First-principles data

Q: What does SevenNet-0 (machine-learned potential) give for Mg2CdZnO4 [No. 111]?
A: The bulk modulus B is 112 GPa.

Task: estimate the PBEsol result for Mn2FeCoAs8 [No. 12].
Answer: bulk modulus B 141 GPa

Task: estimate the SevenNet-0 (machine-learned potential) result for In2Sc5TiAg4 [I4/mmm] (remark: doubtful: it relaxed to a cell whose proportions differ from the given one's by over 8%).
Answer: bulk modulus B 79 GPa

Task: estimate the r2SCAN result for Hg2Zn2Se3Te [No. 5].
Answer: bulk modulus B 53 GPa

Task: estimate the SevenNet-l3i5+D3(BJ) (machine-learned potential) result for Sc6YGaO12 [R-3].
Answer: bulk modulus B 175 GPa

Task: estimate the PBEsol result for In2Ga3Al2As7 [No. 160].
Answer: bulk modulus B 65 GPa

Q: What does MACE-MPA-0 (machine-learned potential) give for IrPdCuAl [No. 216]?
A: The bulk modulus B is 192 GPa.

Q: What does PBEsol give for SrGeS2 [Pm]?
A: The bulk modulus B is 49 GPa.

Q: What does PET-OMat-S (machine-learned potential) give for In2AlAs2Bi [No. 44]?
A: The bulk modulus B is 45 GPa.

Experiment gives CdTe (F-43m) a bulk modulus of 42.4 GPa (zincblende).
Task: estimate the AFQMC result for zinc-blende cadmium(II) telluride [No. 216].
Answer: bulk modulus B 47 GPa

Experiment gives Bi2S3 (Pnma) a bulk modulus of 36.6 GPa.
Q: What does PBEsol give for bismuth sulphide [No. 167]?
A: The bulk modulus B is 55 GPa.

Q: What does LDA give for SrMgCu2Hg2 [P-3m1]?
A: The bulk modulus B is 77 GPa.

Q: What does MACE-MPA-0 (machine-learned potential) give for ordered Hf0.5Zr1.5Sb [No. 1]?
A: The bulk modulus B is 115 GPa.

Q: What does PBEsol give for In4GaP3As2 [Imm2]?
A: The bulk modulus B is 64 GPa.

Q: What does MACE-MPA-0 (machine-learned potential) give for Mn6ZnGaSn4 [P6/mmm]?
A: The bulk modulus B is 68 GPa.

Task: estimate the HSE06 result for Cs2CaMgAs2 [No. 115].
Answer: bulk modulus B 21 GPa

Task: estimate the PBEsol result for MgCu2SiTe4 [No. 121].
Answer: bulk modulus B 54 GPa

Task: estimate the PET-OMAD-S (machine-learned potential) result for Sr2MgPbS4 [No. 10].
Answer: bulk modulus B 57 GPa

Q: What does HSE06 give for Tl7InS4 [No. 156]?
A: The bulk modulus B is 11 GPa.

Q: What does MACE-MPA-0 (machine-learned potential) give for Mg2In3GaO8 [No. 166]?
A: The bulk modulus B is 131 GPa.

Task: estimate the PET-OMat-S (machine-learned potential) result for iron thiogermanate [No. 121].
Answer: bulk modulus B 34 GPa

Q: What does r2SCAN give for GaAl5N5As [R3]?
A: The bulk modulus B is 167 GPa.

Q: What does PET-MAD-S 1.6 (machine-learned potential) give for LiZrRhSn [No. 216]?
A: The bulk modulus B is 119 GPa.

Q: What does PBEsol give for Ta2GaC [No. 166]?
A: The bulk modulus B is 193 GPa.